## the gas-phase dissociation Mo(C2H4)(CO)5⁺ → Mo(C2H4)(CO)4 + CO⁺
ωB97M-V//ωB97X-D3(BJ) results
remark: not checked against measurements; far from the other functionals
dissociation energy (T = 0 K): 8.15 eV

## CH2CO* dissociation to CHCO* + H* at the (111) surface of platinum
harmonic transition-state theory on rev-vdW-DF2 results
remark: this method missed its lab check on barriers
log10 of the rate constant of the forward reaction in s⁻¹ at 200 °C: 6.5
log10 of the rate constant of the forward reaction in s⁻¹ at 300 °C: 7.6
log10 of the rate constant of the forward reaction in s⁻¹ at 400 °C: 8.4
log10 of the backward rate constant in site⁻¹ s⁻¹ at 300 °C and unit coverages: 6.0
reactive sticking coefficient at 300 °C (log10): 0.0